Computed values

## Sc2O2S (space group P-3m1)
DFT-r2SCAN results
crystallographic density Dx: 3.78 g cm⁻³
formation energy with respect to competing phases: 7 meV atom⁻¹
cohesive energy of the solid: 6.67 eV atom⁻¹

## MnYB (space group P4/nmm, no. 129)
r2SCAN+rVV10 results
ΔEf: -0.3 eV atom⁻¹

## Ni₂NaSe₄ (space group C2/m, no. 12)
r2SCAN+rVV10 results
computed VBM–CBM gap: 0.0 eV

## CdTiTeO6 (space group P21)
DFT-r2SCAN results
ΔEf: -1.9 eV atom⁻¹

## ScNa₃O₃ (space group Pm3̄m, no. 221)
DFT-r2SCAN results
computed minimum direct band gap: 2.69 eV

## Ni₃Te₂ (space group P2₁/m, no. 11)
r2SCAN+rVV10 results
crystallographic density Dx: 8.44 g cm⁻³
formation energy with respect to competing phases: 9 meV atom⁻¹
cohesive energy of the solid: 4.11 eV atom⁻¹
density of states at the Fermi level: 0.77 per eV per atom

## Fe5Co4Ga (space group P4/mmm)
DFT-r2SCAN results
crystallographic density Dx: 8.27 g cm⁻³
formation energy with respect to competing phases: 58 meV atom⁻¹
cohesive energy of the solid: 4.66 eV atom⁻¹
density of states at the Fermi level: 0.42 per eV per atom

## Ca5Cu2Cd (space group I4/mcm)
DFT-r2SCAN results
mean atomic volume: 29 Å3/atom

## ZrReMn (space group Imma)
DFT-PBE results
computed VBM–CBM gap: 0.0 eV

## IrNiMg₂O₆ (space group R3, no. 146)
r2SCAN+U results
ΔEf: -1.8 eV atom⁻¹

## K3AlZrBr10 (space group P1)
DFT-HSE06 results
computed minimum direct band gap: 3.85 eV

## BiFeO3 (space group Ima2)
a study of an altermagnet's splitting in HSE06 (with r2SCAN+U's k-mesh correction) results
remark: from a coarse k-mesh
average altermagnetic spin splitting (HSE06): 0.065 eV